Compound; Symmetry; Theory; Unscreened plasma energy of the conduction electrons [eV]; Lowest plasmon energy [eV]; Plasmonic FOM (−Re ε/Im ε) at 633 nm; αs (opaque sample) [%]; Visible light transmission (VLT) through a 10 nm film [%]; avg. Im ε_inter for λ from 800 to 2500 nm
CoRhGaAl; F4̄3m; DFT (r2SCAN); 4.69; 19.84; 0.19; 46; 28; 18